Sn2AuCuLa (I-4m2); HSE; calculated energy band gap: 0.00 eV
ferrocene (C10H10Fe) (P2_1/c), at 3 gigapascals; optB88-vdW; calculated energy band gap: 2.62 eV
TiGe (P2_13); GGA-PBEsol; ΔEf: -0.53 eV per atom
PdCoGe2Si2 (R-3m); MACE-MPA-0 (machine-learned potential); bulk modulus K: 127 GPa